Computed values

compound, system, method, remark, result
amorphous SiO₂ surface with an OH density of 4.1 nm⁻², "reaction OH* + PhCOOH → C7H5O2* + H2O (PhCOOH = benzoic acid), 1.45 nm² slab cell, gas phase at 10 Pa", transition-state theory on r2SCAN+rVV10, this method missed its lab check on sticking probabilities; an unconfirmed saddle; one patch of a glass that a learned potential made; the slab has a lower form; with estimated vibrations, "log10(net TOF / s⁻¹) at 150 °C, without competing reactions 0.2; log10(net TOF / s⁻¹) at 250 °C, without competing reactions 1.1; log10(net TOF / s⁻¹) at 350 °C, without competing reactions 0.8; log10(net TOF / s⁻¹) at 450 °C, without competing reactions 0.7"
clean tungsten (110) surface, "reaction Hf(NMe2)4 → C8H23HfN4* + H* (by C-H scission; Hf(NMe2)4 = tetrakis(dimethylamido)hafnium) at a full inhibitor layer of trimethoxy(propyl)silane (bound by Si(nPr)(OMe)3 → SiC5H13O2* + CH2O* + ½ H2; 2.0 per nm²), 1.48 nm² slab cell, gas phase at 10 Pa", transition-state theory on optB88-vdW//r2SCAN+rVV10, "not checked against measurements; an unconfirmed saddle; assumes that the H is carried off; the inhibitors move aside, over an unknown barrier; with estimated vibrations", "log10(net TOF / s⁻¹) at 150 °C, without competing reactions -10.7; log10(net TOF / s⁻¹) at 250 °C, without competing reactions -10.0; log10(net TOF / s⁻¹) at 350 °C, without competing reactions -9.4"
amorphous HfO₂ surface with an OH density of 6.7 nm⁻², "reaction O-H* + Hf(NEtMe)4 → O-Hf(NEtMe)3* + HNEtMe (Hf(NEtMe)4 = tetrakis(ethylmethylamido)hafnium) at a full inhibitor layer of bis(dimethylamino)dimethylsilane (bound by SiMe2(NMe2)2 + H* → SiC4H12N* + C2H7N; 1.7 per nm²), 1.19 nm² slab cell, gas phase at 10 Pa", transition-state theory on optB88-vdW//r2SCAN+rVV10, "not checked against measurements; a surface atom is drawn up, over an unknown barrier; an unconfirmed saddle; one patch of a glass that a learned potential made; with estimated vibrations", "log10(net TOF / s⁻¹) at 150 °C, without competing reactions -10.9; log10(net TOF / s⁻¹) at 250 °C, without competing reactions -9.9; log10(net TOF / s⁻¹) at 350 °C, without competing reactions -9.2"
bare TiN(100), "reaction [C4H10O3P]* + Ru(PhEt)(Et-chd) → [C4H10O3P]Ru(PhEt)* + Et-chd (Ru(PhEt)(Et-chd) = (1-ethyl-1,4-cyclohexadiene)(ethylbenzene)ruthenium) at a full inhibitor layer of butylphosphonic acid (bound by BuPO3H2 → PC4H10O3* + ½ H2; 5.6 per nm²), less one molecule per cell,, 1.78 nm² cell, gas at 10 Pa", transition-state theory on optB88-vdW//r2SCAN+rVV10, "not checked against measurements; from a constrained structure, not a true saddle; its electronic state is in doubt; the final products' energy is unknown; with estimated vibrations", "log10(net TOF / s⁻¹) at 150 °C, without competing reactions -60.5; log10(net TOF / s⁻¹) at 250 °C, without competing reactions -49.2; log10(net TOF / s⁻¹) at 350 °C, without competing reactions -41.5"
amorphous Al₂O₃ surface with an OH density of 7.2 nm⁻², "reaction MoO2Br2 → MoO2Br* + Br* at a full inhibitor layer of acetylacetone (enol) (bound by Hacac + OH* → C5H7O2* + H2O; 3.6 per nm²), less one molecule per cell,, 1.11 nm² slab cell, gas phase at 10 Pa", transition-state theory on optB88-vdW//r2SCAN+rVV10, "not checked against measurements; a product has no bond to the surface, and might desorb; from a constrained structure, not a true saddle; one patch of a glass that a learned potential made; the product can fall back, so it assumes a further step that takes 1 s; the slab has a lower form; with estimated vibrations", "log10(net TOF / s⁻¹) at 250 °C, without competing reactions -2.0; log10(net TOF / s⁻¹) at 400 °C, without competing reactions -4.6; log10(net TOF / s⁻¹) at 550 °C, without competing reactions -6.3"
bare Ru(0001), "reaction Hf(MeCp)2Me(OMe) → Hf(MeCp)2(OMe)* + Me* (Hf(MeCp)2Me(OMe) = methoxo(methyl)bis(methylcyclopentadienyl)hafnium) at a full inhibitor layer of butanethiol (bound by BuSH → C4H9S* + ½ H2; 5.7 per nm²), less one molecule per cell,, 1.57 nm² cell, gas at 10 Pa", transition-state theory on optB88-vdW//r2SCAN+rVV10, "not checked against measurements; a product has no bond to the surface, and might desorb; from a constrained structure, not a true saddle; the product can fall back, so it assumes a further step that takes 1 s; with estimated vibrations", "log10(net TOF / s⁻¹) at 150 °C, without competing reactions -23.2; log10(net TOF / s⁻¹) at 250 °C, without competing reactions -19.7; log10(net TOF / s⁻¹) at 350 °C, without competing reactions -18.6"
amorphous InGaZnO₄ surface with an OH density of 6.9 nm⁻², "reaction O-H* + HfCl4 → O-HfCl3* + HCl, 1.16 nm² slab cell, gas phase at 10 Pa", transition-state theory on rev-vdW-DF2//r2SCAN+rVV10, this method missed its lab check on sticking probabilities; includes a rearrangement of the surface; one patch of a glass that a learned potential made; the adsorbed molecule has a nearly broken bond; the slab has a lower form, "log10(net TOF / s⁻¹) at 150 °C, without competing reactions -2.4; log10(net TOF / s⁻¹) at 250 °C, without competing reactions 0.5; log10(net TOF / s⁻¹) at 350 °C, without competing reactions 2.5; log10(net TOF / s⁻¹) at 450 °C, without competing reactions 3.7"
H/Si(100)-(2×1) at one H per dimer atom, "reaction Si-H* + MoO2Cl2 → Si-MoO2Cl* + HCl at a full inhibitor layer of butylphosphonic acid (bound by BuPO3H2 + H* → PC4H10O3* + H2; 5.1 per nm²), less one molecule per cell,, 1.18 nm² slab cell, gas phase at 10 Pa", transition-state theory on optB88-vdW//r2SCAN+rVV10, "not checked against measurements; a higher saddle may lie on the way; from a constrained structure, not a true saddle; the separated products may be too high; the true top may be higher; with estimated vibrations", "log10(net TOF / s⁻¹) at 250 °C, without competing reactions -19.8; log10(net TOF / s⁻¹) at 400 °C, without competing reactions -15.3; log10(net TOF / s⁻¹) at 550 °C, without competing reactions -12.4"
"amorphous WO₃ surface bearing 4.1 OH groups per square nanometer, a model of the native oxide on W metal", "reaction O-H* + MoCl5 → O-MoCl4* + HCl at a full inhibitor layer of butanethiol (bound by BuSH + OH* → C4H9S* + H2O; 4.1 per nm²), less one molecule per cell,, 1.46 nm² slab cell, gas phase at 10 Pa", transition-state theory on HSE06-D3(BJ)//r2SCAN+rVV10, "not checked against measurements; a structure isn't fully relaxed; from a constrained structure, not a true saddle; one patch of a glass that a learned potential made; the constraint may raise the top; the true top may be higher; with estimated vibrations", "log10(net TOF / s⁻¹) at 250 °C, without competing reactions 1.3; log10(net TOF / s⁻¹) at 400 °C, without competing reactions 1.5; log10(net TOF / s⁻¹) at 550 °C, without competing reactions 1.2"
amorphous Si₃N₄ with 4.3×10¹⁴ cm⁻² NH₂ and 4.3×10¹⁴ cm⁻² NH, "reaction NH2* + PhSH → SPh* + NH3 (PhSH = benzenethiol), 1.16 nm² slab cell, gas phase at 10 Pa", transition-state theory on HSE06-D3(BJ)//r2SCAN+rVV10, r2SCAN+rVV10 missed its lab check on sticking probabilities; a lower path may exist; its edge-sharing tetrahedra may be unusually reactive; one patch of a glass that a learned potential made; the slab has a lower form, "log10(net TOF / s⁻¹) at 150 °C, without competing reactions -3.2; log10(net TOF / s⁻¹) at 250 °C, without competing reactions -2.8; log10(net TOF / s⁻¹) at 350 °C, without competing reactions -2.5; log10(net TOF / s⁻¹) at 450 °C, without competing reactions -2.3"
amorphous TiO₂ surface with an OH density of 4.1 nm⁻², "reaction O-H* + MoCl5 → O-MoCl4* + HCl at a full inhibitor layer of acetic acid (bound by AcOH + OH* → C2H3O2* + H2O; 4.1 per nm²), less one molecule per cell,, 1.46 nm² slab cell, gas phase at 10 Pa", transition-state theory on r2SCAN+rVV10, "not checked against measurements; from a constrained structure, not a true saddle; one patch of a glass that a learned potential made; with estimated vibrations", "log10(net TOF / s⁻¹) at 250 °C, without competing reactions 4.1; log10(net TOF / s⁻¹) at 400 °C, without competing reactions 4.1; log10(net TOF / s⁻¹) at 550 °C, without competing reactions 3.8"
hydroxylated m-ZrO₂(1̄11) with 4.5 bridging OH/nm², "reaction O-H* + Ru(PhEt)(Et-chd) → O-Ru(Et-chd)(PhEt·H)* (Ru(PhEt)(Et-chd) = (1-ethyl-1,4-cyclohexadiene)(ethylbenzene)ruthenium), 1.33 nm² slab cell, gas phase at 10 Pa", transition-state theory on rev-vdW-DF2//r2SCAN+rVV10, "this method missed its lab check on sticking probabilities; a higher saddle may lie on the way; a lower path may exist; the product can fall back, so it assumes a further step that takes 1 s; with estimated vibrations", "log10(net TOF / s⁻¹) at 150 °C, without competing reactions -20.0; log10(net TOF / s⁻¹) at 250 °C, without competing reactions -19.2; log10(net TOF / s⁻¹) at 350 °C, without competing reactions -18.6; log10(net TOF / s⁻¹) at 450 °C, without competing reactions -18.1"
clean copper (111) surface, "reaction [C6H5S]* + HfCl4 → Cl* + [C6H5S]HfCl3 at a full inhibitor layer of benzenethiol (bound by PhSH → C6H5S* + ½ H2; 5.4 per nm²), 1.48 nm² slab cell, gas phase at 10 Pa", transition-state theory on optB88-vdW//r2SCAN+rVV10, "not checked against measurements; a higher saddle may lie on the way; an inhibitor lifts off the surface, over an unknown barrier; from a constrained structure, not a true saddle; with estimated vibrations", "log10(net TOF / s⁻¹) at 150 °C, without competing reactions -6.5; log10(net TOF / s⁻¹) at 250 °C, without competing reactions -5.2; log10(net TOF / s⁻¹) at 350 °C, without competing reactions -4.3"
Cu2O(100) with 5.6 bridging OH per nm² (a model of copper's native oxide), "reaction O-H* + Ru(tmm)(CO)3 → O-Ru(CO)3(tmm·H)* (Ru(tmm)(CO)3 = tricarbonyl(trimethylenemethane)ruthenium) at a full inhibitor layer of aniline (bound by aniline + OH* → C6H6N* + H2O; 4.2 per nm²), 1.43 nm² cell, gas at 10 Pa", transition-state theory on HSE06-D3(BJ)//r2SCAN+rVV10, "not checked against measurements; from a constrained structure, not a true saddle; the final products' energy is unknown; with estimated vibrations", "log10(net TOF / s⁻¹) at 150 °C, without competing reactions -48.7; log10(net TOF / s⁻¹) at 250 °C, without competing reactions -39.5; log10(net TOF / s⁻¹) at 350 °C, without competing reactions -33.3"
amorphous Ta₂O₅ surface with an OH density of 4.7 nm⁻², "reaction AcOH → OAc* + H* (by O-H scission; AcOH = acetic acid), 1.27 nm² slab cell, gas phase at 10 Pa", transition-state theory on r2SCAN+rVV10, "this method missed its lab check on sticking probabilities; one patch of a glass that a learned potential made; the product can fall back, so it assumes a further step that takes 1 s; the slab has a lower form; with estimated vibrations", "log10(net TOF / s⁻¹) at 150 °C, without competing reactions -4.1; log10(net TOF / s⁻¹) at 250 °C, without competing reactions -3.5; log10(net TOF / s⁻¹) at 350 °C, without competing reactions -4.6; log10(net TOF / s⁻¹) at 450 °C, without competing reactions -5.9"
clean molybdenum (110) surface, "reaction MoO2Cl2 → MoO2Cl* + Cl* at a full inhibitor layer of (diethylamino)trimethylsilane (bound by SiMe3(NEt2) → C4H10N* + SiC3H9*; 1.3 per nm²), less one molecule per cell,, 1.54 nm² slab cell, gas phase at 10 Pa", transition-state theory on r2SCAN+rVV10, not checked against measurements; an upper limit; with estimated vibrations, "log10(net TOF / s⁻¹) at 250 °C, without competing reactions 4.2; log10(net TOF / s⁻¹) at 400 °C, without competing reactions 4.2; log10(net TOF / s⁻¹) at 550 °C, without competing reactions 4.1"